Computed values

* SiH$_{4}$Se [Amm2, #38]: r²SCAN+rVV10 shifted to the HSE06 gap absorption threshold for vertical transitions at α = 1 μm⁻¹ 4.93 eV, calculated energy difference ΔE (absorption onset minus band gap) 0.83 eV, absorption threshold for vertical transitions at α = 10 μm⁻¹ 5.72 eV, direct absorption coefficient at 589 nm 0.00 per μm, ideal solar cell efficiency for a 0.5 μm thick absorber with direct absorption only 0.0 %